DFT results

compound  case  method  remark  intrinsic activation energy (adsorbed state to transition state) [eV]  energy of the activated complex with the isolated reactants taken as zero [eV]  Ea,rev (from adsorbed products) [eV]  overall activation energy (maximum energy increase from any state to any later state, including desorption) [eV]
α-cristobalite SiO2(101) with 4.9 single silanols per nm²  reaction O-H* + Ge2H6 → O-GeH3* + GeH4 (first ligand exchange; GeH3 = germyl), 1.63 nm² cell  r²SCAN+rVV10  this method missed its lab check on barriers  1.94  1.57  1.78  1.94